| compound | system | theory | remark | result |
|---|---|---|---|---|
| InGaZnO₄ (amorphous, low density, 4.75 g/cm³) | Zn atom (bonded to 4 O; 2.99 Å from the defect) at interstitial H (charge +1; as a hydroxyl; nearest metals In at 2.6 Å, In at 2.6 Å, Zn at 2.8 Å, In at 2.8 Å and Zn at 3.0 Å) | r²SCAN | not checked against measurements; a learned potential made the glass; without the cell's charged background, about 0.2 eV higher per unit of positive charge; with the core hole its sign may differ | initial-state Zn 1s binding-energy shift (relative to its element's mean in the defect-free film) 0.16 eV; initial-state Zn 1s binding-energy shift (relative to the same atom without the defect) 0.13 eV |
| SiBr₄ on clean RuAl(110) | coverage 1.00 per nm², intact | r2SCAN+rVV10 | at best metastable, as a reacted form is lower in r2SCAN+rVV10 | net Bader charge on the adsorbate -0.05 e; work function change on adsorption -0.74 eV |